{"compound": "NiAs-type chromium monotelluride", "measured": "saturation magnetisation 0.31 T (hexagonal pyrrhotite structure, 298 K)", "method": "r²SCAN", "magnetisation [T]": 0.98, "spin polarisation at Fermi level [%]": 100}